DFT results

Compound	System	Method	Remark	Number of broken back bonds per cell
α-quartz SiO2(10-10) with 7.6 vicinal silanols per nm², after replacing 5.3 OH per nm² by F	1.31 nm² cell	r2SCAN+rVV10	-	0
rutile-type SnO2(110) with an adsorbed coverage of 9.3 H per nm² on the initially bare surface	in-plane supercell area: 1.29 nm2	r2SCAN+rVV10	a rebuilt layer, which a real surface needn't reach; sensitive to the slab's thickness	14